DFT results

With LAK on r²SCAN geometries, we obtain for an O atom (bonded to 2 Ga and 1 Zn; 3.72 Å from the defect) at interstitial H (charge +1; as a hydroxyl; nearest metals In at 2.6 Å, Zn at 2.7 Å, Zn at 2.7 Å, Zn at 2.7 Å and Ga at 3.3 Å) in reduced-density amorphous InGaZnO$_4$ (ρ = 5.24 g cm⁻³) (remark: such values missed their lab check; a learned potential made the glass) a C_Q(¹⁷O) of 4.95 MHz.